Calculated properties

We ran r²SCAN+rVV10 on monoclinic Bi2SCl4 [No. 11] and found that its net magnetic moment μ is 0.00 μB/atom.
We ran r2SCAN meta-GGA on monoclinic Fe3Ir2 [No. 12] and found that its net magnetic moment μ is 0.00 μB/atom.
When monoclinic W3O8(SO4) [No. 4] is calculated with HSE06+D3, the net magnetic moment μ is 0.00 μB/atom.
When orthorhombic BaLa2GeSe2 [No. 63] is calculated with r²SCAN+rVV10, the net magnetic moment μ is 0.00 μB/atom.
When La2WReN6 [R-3] is calculated with r2SCAN meta-GGA, the net magnetic moment μ is 0.00 μB/atom.
We ran HSEsol on Ag3Mg8InGa4Se16 [P-4m2] and found that its net magnetic moment μ is 0.00 μB/atom.
When triclinic SrAlSi5O2N7 [No. 1] is calculated with r2SCAN meta-GGA, the net magnetic moment μ is 0.00 μB/atom.
When monoclinic PbGe15O32 [No. 5] is calculated with r²SCANh, the net magnetic moment μ is 0.00 μB/atom.